First-principles data

r2SCAN+rVV10 gives the band of the Si-O stretch of OH bonded to Hf and Si (one mode per cell) at the reacting site after the step O-HfI3* + H → O-HfI2* + HI (earlier: HfI4 binds at O-H and loses I as HI) on alpha-cristobalite SiO2 (101) surface carrying 4.9 × 10¹⁴ single silanols/cm² (1.6 nm² supercell) (remark: not checked against measurements; the product may have lower forms; less sure, as it couples to atoms that were held) an IIR per cell (E ⊥ surface) of 45 km/mol. r2SCAN+rVV10 predicts that the band of the antisymmetric Ti-Cl stretch of Cl bonded to Hf and Ti (mixed with the antisymmetric Hf-O stretch of OH bonded to two Hf; one mode per cell) at the reacting site after the step O-H* + TiCl4 → O-TiCl3* + HCl on hydroxylated (-111)-oriented monoclinic HfO2 surface with 2.3 × 10¹⁴ terminal and 2.3 × 10¹⁴ bridging OH per cm² (1.3 nm² supercell) (remark: not checked against measurements; the product may have lower forms; less sure, as it couples to atoms that were held) has an IIR per cell (E ⊥ surface) of 0.3 km/mol. GGA-PBEsol gives the band of the bend of GeH bonded to Ge and two Si (2 modes per cell) at the reacting site after the step SiH3CH3(g) → SiH2CH3* + H* (at the two atoms of one dimer (bare Ge and bare Ge)) on H/Si(001)-(2×1) (fully covered apart from the reacting sites) (2.4 nm² supercell) (remark: not checked against measurements; the product may have lower forms) an IIR per cell (E ⊥ surface) of 0.4 km/mol. GGA-PBEsol gives the band of the bend of OH bonded to two Zn (one mode per cell) at the reacting site before the step O-H* + TiCl4 → O-TiCl3* + HCl on amorphous InGaZnO4 with 6.9 OH/nm² (1.2 nm² supercell) (remark: not checked against measurements; one small patch, and a learned potential made the glass; rough, from few k-points) a sum of the two in-plane components of the infrared intensity per cell of 160 km/mol. rev-vdW-DF2 gives the band of the antisymmetric deformation of CH3 bonded to N (mixed with the umbrella of CH3 bonded to N; the higher in wavenumber of 2 such; 2 modes per cell) at the reacting site before the step NMe2* → MeN=CH2* + H* (earlier: NMe2 is adsorbed alone) on bare ruthenium (0001) substrate (1.0 nm² supercell) (remark: not checked against measurements) an IIR per cell (E ⊥ surface) of 3.1 km/mol. GGA-PBEsol predicts that the band of the symmetric stretch of H bonded to two B (one mode per cell) at the reacting site after the step N-H* + B2H6 → N-B2H5* + H2 on β-Si3N4(0001) with 6.0 NH2 and 6.0 NH per nm² (1.5 nm² cell) (remark: not checked against measurements; the product may have lower forms; rough, from few k-points) has a sum of the two in-plane components of the infrared intensity per cell of 3.8 km/mol.